Calculated properties

r²SCAN run on Ga2Pd2SrBa (space group P-3m1) finished: per-atom electron population of the occupied Ba(5p) states = 5.9, band center ε_5p − E_F of occupied Ba states = -13.85 eV, per-atom electron population of the occupied Pd(4d) states = 9.4, band center ε_4d − E_F of occupied Pd states = -3.16 eV, per-atom electron population of the occupied Ga(4s) states = 1.5, band center ε_4s − E_F of occupied Ga states = -6.27 eV
r²SCAN+rVV10 shifted to the HSE06 gap run on C16H16BrNO4 (space group Cc) finished: refractive index in the long-wavelength limit = 1.76, clamped-ion dielectric permittivity ε(∞) = 3.09, refractive index at 589 nm = 1.82, Δn (long-wavelength limit) = 0.265, optical anisotropy Δn (589 nm) = 0.321, Abbe no. = 16